DFT results

1. Bi3Sb3Se3TeS5, sheet: PET-OMat-S (machine-learned potential) (remark: doubtful: the cell and its end members may not have kept one structure) energy of mixing from BiSbSeTe2 and BiSbSeS2 as such sheets -3.628 meV/atom